First-principles data

shandite-type Rh3In2S2 was studied in DFT-r2SCAN, where its heat of formation equals -0.62 eV atom⁻¹.
Within DFT-r2SCAN, a random solid solution of V0.233Mn0.767B in Cmcm, No. 63 is found to have a heat of formation of -0.53 eV atom⁻¹.
Within DFT-r2SCAN, MAX-phase Mo2GaC is found to have a heat of formation of -0.13 eV atom⁻¹.
orthorhombic Sr2Bi2O7 in Imma, No. 74 was studied in DFT-r2SCAN, where its heat of formation equals -1.88 eV atom⁻¹.
Within DFT-r2SCAN, a random solid solution of Cu2Cd0.75Mn0.25SnS4 in I-42m, No. 121 is found to have a heat of formation of -0.55 eV atom⁻¹.
GdRu2SiC in Cmcm was studied in DFT-r2SCAN, where its heat of formation equals -0.66 eV atom⁻¹.
Within DFT-r2SCAN, a random solid solution of IrAl1.5Mg1.5 in P63/mmc, No. 194 is found to have a heat of formation of -0.58 eV atom⁻¹.
A random solid solution of Cu2CdSnTeS3 in I-42m, No. 121 was studied in r2SCAN+rVV10, where its heat of formation equals -0.43 eV atom⁻¹.